We ran GGA-PBEsol on interstitial O at the coincidence interface of CoAl(110) with Si-terminated 3C-SiC(111) (1 solute per 0.90 nm², 8:11 surface unit cell match, twist angle 12.4°, SiC strain 3.1% and -3.3%) (remark: the same calculation in r2SCAN missed its lab check; an idealized interface, with no sites tried inside the SiC; the host has moments that may be an artifact; the interface was relaxed in a higher electronic state; includes a transfer of charge that parted faces wouldn't have) and found that its change in Griffith work of interfacial separation per solute atom (Rice-Wang, negative if embrittling), solute on the SiC fracture surface is -0.99 eV. When Pd at the coincidence interface of Mo(001) with TiN(001) (one solute atom per 0.79 nm², matched at 8:9 surface cells, rotated by 45°, TiN strained by -0.7% and -0.7%) is calculated with r²SCAN (remark: this method missed its lab check; an idealized interface, with no sites tried inside the TiN), the change in Griffith work of interfacial separation per solute atom (Rice-Wang, negative if embrittling), solute on the TiN fracture surface is 3.30 eV and the ΔW_sep/A, solute on the TiN fracture surface is 0.67 J/m2. When Si at the Ir(111)/TiN(111) coincidence interface with Ti-terminated TiN (1 solute per 1.02 nm², 16:13 surface unit cell match, twist angle 13.9°, TiN strain 0.8% and 0.8%) is calculated with r²SCAN (remark: this method missed its lab check; an idealized interface, with no sites tried inside the TiN; the conductor would break within itself first), the change in Griffith work of interfacial separation per solute atom (Rice-Wang, negative if embrittling), solute on the TiN fracture surface is 0.13 eV and the ΔW_sep/A, solute on the TiN fracture surface is 0.02 J/m2. We ran GGA-PBEsol on interstitial N at the coincidence interface of Al3Sc(111) with Si-terminated 3C-SiC(111) (one solute atom per 1.16 nm², matched at 4:13 surface cells, rotated by 13.9°, SiC strained by 4.1% and 4.1%) (remark: the same calculation in r2SCAN missed its lab check; an idealized interface, with no sites tried inside the SiC; the conductor would break within itself first; includes a transfer of charge that parted faces wouldn't have) and found that its change in Griffith work of interfacial separation per solute atom (Rice-Wang, negative if embrittling), solute on the SiC fracture surface is 0.79 eV. When P at the Rh(111)/N-terminated wurtzite AlN(0001̄) coincidence interface (1 solute per 0.75 nm², 4:3 surface unit cell match, twist angle 30°, AlN strain -0.1% and -0.1%) is calculated with r²SCAN (remark: this method missed its lab check; an idealized interface, with no sites tried inside the AlN; includes a transfer of charge that parted faces wouldn't have), the change in Griffith work of interfacial separation per solute atom (Rice-Wang, negative if embrittling), solute on the AlN fracture surface is -0.88 eV and the ΔW_sep/A, solute on the AlN fracture surface is -0.19 J/m2. We ran GGA-PBEsol on phosphorus at the coincidence interface of copper (111) with silicon-terminated 3C-SiC(111) (1 solute per 0.72 nm², 13:9 surface unit cell match, twist angle 13.9°, SiC strain -1.4% and -1.4%) (remark: the same calculation in r2SCAN missed its lab check; an idealized interface, with no sites tried inside the SiC; the conductor would break within itself first) and found that its Rice-Wang change in cleavage work per impurity atom (negative when embrittling), impurity left on the Cu side of the cleaved interface is -0.10 eV. When Cu-site Ta at the symmetric tilt grain boundary with (101) boundary plane and [010] tilt axis in θ-CuAl₂ (one impurity atom per 0.92 nm²) is calculated with GGA-PBEsol (remark: not checked against measurements; a lower structure of the clean boundary exists), the effect of solute on work of separation, per solute atom, Rice-Wang (positive = cohesion-enhancing, negative = embrittling), ground-state solute site on either fracture surface is -0.18 eV. We ran GGA-PBEsol on Ag impurity at the Σ5 (310)[001] symmetric tilt grain boundary in face-centered cubic Cu (one impurity atom per 0.81 nm²) (remark: only its sign in r2SCAN was checked against measurements) and found that its change in Griffith work of interfacial separation per solute atom (Rice-Wang, negative if embrittling), solute kept at the site where cleavage finds it is 0.13 eV. When O solute atom in the Σ9 (114)/[11̄0] symmetric tilt GB of face-centred cubic Rh (one impurity atom per 1.23 nm²) is calculated with RPBE (remark: only its sign in r2SCAN was checked against measurements; the fracture surfaces are metastable), the effect of solute on work of separation, per solute atom, Rice-Wang (positive = cohesion-enhancing, negative = embrittling), ground-state solute site on either fracture surface is -2.18 eV. When B substituting for Si at the Σ5 (310)[001] symmetric tilt grain boundary in fluorite CoSi₂ (one impurity atom per 0.89 nm²) is calculated with RPBE (remark: not checked against measurements; the host has moments that may be an artifact; the fracture surfaces are metastable), the change in Griffith work of interfacial separation per solute atom (Rice-Wang, negative if embrittling), solute kept at the site where cleavage finds it is 0.90 eV. We ran r²SCAN on P substituting for Co at the coincidence interface of Si-terminated CoSi2(111) with Ti(0001) (areal solute density 1/0.86 nm⁻², commensurate 7:12 surface cells, θ = 10.9°, ε(Ti) = -2.2%, -2.2%) (remark: this method missed its lab check; an idealized interface, with no sites tried inside the Ti; the partner has distorted; the fracture surfaces are metastable; the host has moments that may be an artifact; the interface was relaxed in a higher electronic state; the conductor would break within itself first) and found that its Rice-Wang change in cleavage work per impurity atom (negative when embrittling), impurity left on the Ti side of the cleaved interface is -2.02 eV and its change in the Griffith work of interfacial separation due to the solute (solute on the Ti fracture surface) is -0.38 J/m2. We ran r²SCAN on Ru on the Si site at the (011) twin boundary in C54 TiSi₂ (Γ = 1/1.13 atoms/nm², orthorhombic axes labelled so that a < b < c) (remark: not checked against measurements; the fracture surfaces are metastable) and found that its effect of solute on work of separation, per solute atom, Rice-Wang (positive = cohesion-enhancing, negative = embrittling), ground-state solute site on either fracture surface is -0.75 eV, its W_sep(segregated) − W_sep(clean), solute at the lowest-energy site on either fracture surface is -0.11 J/m2 and its fracture-surface segregation energy, lowest over the sites of both surfaces, relative to substitutional solute in bulk TiSi₂ (negative = attractive) is -1.37 eV.